First-principles data

monoclinic HfO2, C_O–La_Hf, charge 0, spin 1/2, on the O site with 4 Hf at a mean 2.20 Å, about C1 symmetry, nucleus: Hf with 6 O at 2.00 to 2.35 Å and 1 C at 2.13 Å, 2.13 Å from the atom with the most spin
functional: DD-PBE0 on HSE06 geometries
remark: the isotropic part lacks core polarization
Hf-177 isotropic HFCC: -15.0 MHz
¹⁷⁷Hf anisotropic hyperfine parameter b (A∥ = a + 2b): 1.05 MHz